| Compound | Case | Method | Remark | net Cu growth per cycle at 300 °C [atoms/nm²] |
|---|---|---|---|---|
| thermal atomic layer deposition of Cu on Cu(111) using [CuI]3, O₂ and NH₃, pulsed in that order | doses: 10 Pa for 2 s then 100 Pa for 10 s then 100 Pa for 10 s, with 5 s purges | a mean-field microkinetic model on rev-vdW-DF2 (worse than guessing on published processes) | this model missed its lab check; growth may be false or begin too cold, as the functionals may put it too far downhill; saturation is unsure, as dense layers rebuild the surface; by-products leave only because the model's crowding weakens their binding; self-limited growth | 5.3 |